First-principles data

With scalar-relativistic r2SCAN, we obtain for an isolated neutral Al–Cd atom pair (lab energies for Al on stationary Cd, classical scattering off the repulsive wall of the lowest electronic state found) (remark: not checked against measurements) a nuclear stopping cross section (at 124 eV) of 144 eV Å², a nuclear stopping cross section (at 372 eV) of 265 eV Å², a nuclear stopping cross section (at 1240 eV) of 440 eV Å² and a nuclear stopping cross section (at 3720 eV) of 631 eV Å².
With ωB97M-V//r2SCAN+rVV10, we obtain for the reaction N-H* + GaEt3 → N-GaEt2* + C2H6 (first ligand exchange) on β-Si3N4(0001) with mixed NH2 (6.0 per nm²) and NH (6.0 per nm²) termination (surface supercell of 1.50 nm²) (remark: r2SCAN+rVV10 missed its lab check on barriers) an activation barrier (from the adsorbed state) of 1.57 eV, a transition-state energy (relative to the separated reactants) of 0.34 eV, a reverse barrier (from the adsorbed products) of 1.59 eV and an overall barrier (largest rise from any state to a later one, desorption included) of 1.57 eV.